Calculations on O-site F in amorphous In-Ga mixed oxide ([In]:[Ga] = 2:1) (O site, originally CN = 4 with r(O–In) = 2.08, 2.14, 2.15, 2.40 Å) with HSE06 (relaxed in HSE06) (remark: a learned potential made the glass; not checked against measurements; one site in one model) yield a Fermi level, counted upwards from the conduction band minimum, at which the ion takes two electrons and parts into a neutral O vacancy and a distant ion (charge +1) of 0.95 eV. Calculations on O-site F in amorphous In-Zn mixed oxide ([In]:[Zn] = 1:2) (site: O, original first shell: 3 Zn at 1.92/1.99/2.08 Å + 1 In at 2.10 Å) with DFT-HSE06 (remark: a learned potential made the glass; not checked against measurements; one site in one model) yield a Fermi level, counted upwards from the conduction band minimum, at which the ion takes two electrons and parts into a neutral O vacancy and a distant ion (charge +1) of 0.58 eV. Calculations on the F_O defect in a-In-Ga-Zn-O with a cation ratio of In:Ga:Zn = 2:1:3 (O site, originally CN = 4 with r(Zn–O) = 1.94, 1.97 Å and r(In–O) = 2.12, 2.27 Å) with DFT-HSE06 (remark: a learned potential made the glass; not checked against measurements; one site in one model) yield a Fermi level, counted upwards from the conduction band minimum, at which the ion takes two electrons and parts into a neutral O vacancy and a distant ion (charge +1) of 0.54 eV. With DFT-r2SCAN, we obtain for F on O's site in amorphous Ga-Zn oxide (Ga:Zn = 2:1) (at an O site originally bonded to Ga at 1.86 Å, Ga at 1.92 Å, Ga at 2.02 Å) (remark: a learned potential made the glass; not checked against measurements; one site in one model) a Fermi level, counted upwards from the conduction band minimum, at which the ion takes two electrons and parts into a neutral O vacancy and a distant ion (charge +1) of 0.55 eV. With DFT-HSE06, we obtain for amorphous InGaZnO4 (quenching rate = 270 K/ps) with one O atom replaced by F (O site, originally CN = 4 with r(Zn–O) = 1.87, 1.98 Å and r(In–O) = 2.08, 2.22 Å) (remark: a learned potential made the glass; not checked against measurements; one site in one model) a Fermi level, counted upwards from the conduction band minimum, at which the ion takes two electrons and parts into a neutral O vacancy and a distant ion (charge +1) of 0.68 eV. Calculations on O-site F in amorphous In-Ga mixed oxide ([In]:[Ga] = 1:2) (on a host O site, original nearest neighbours Ga (1.94 Å), Ga (1.97 Å) and In (2.19 Å)) with DD-PBE0 (remark: a learned potential made the glass; not checked against measurements; one site in one model) yield a Fermi level, counted upwards from the conduction band minimum, at which the ion takes two electrons and parts into a neutral O vacancy and a distant ion (charge +1) of 0.46 eV. Calculations on the F_O defect in a-In-Ga-Zn-O with a cation ratio of In:Ga:Zn = 5:1:6 (site: O, original first shell: 3 Zn at 1.94/1.97/2.03 Å + 1 In at 2.10 Å) with DFT-r2SCAN (remark: a learned potential made the glass; not checked against measurements; one site in one model) yield a Fermi level, counted upwards from the conduction band minimum, at which the ion takes two electrons and parts into a neutral O vacancy and a distant ion (charge +1) of 1.24 eV. Calculations on O-site F in amorphous In-Zn mixed oxide ([In]:[Zn] = 1:3) (O site, originally CN = 4 with r(Zn–O) = 1.99, 2.02 Å and r(In–O) = 2.13, 2.30 Å) with DFT-HSE06 (remark: a learned potential made the glass; not checked against measurements; one site in one model; includes a lasting rearrangement of the glass) yield a Fermi level, counted upwards from the conduction band minimum, at which the ion takes two electrons and parts into a neutral O vacancy and a distant ion (charge +1) of 0.92 eV.